4H-SiC in P63mc, Cr on Si's site, 4H polytype, charge 0, spin 1, on the quasi-cubic site of Si, about C3v symmetry, nucleus: C with 4 Si at 1.88 to 1.89 Å, 3.64 Å from the atom with the most spin, mean of 6 alike by DFT-HSE06 -> A(¹³C) principal value (smallest in magnitude) -0.13 MHz, intermediate-magnitude principal value of the ¹³C hyperfine tensor -0.23 MHz, largest-magnitude principal value of the ¹³C hyperfine tensor 1.22 MHz, core-polarization contribution to the ¹³C isotropic hyperfine coupling constant 0.02 MHz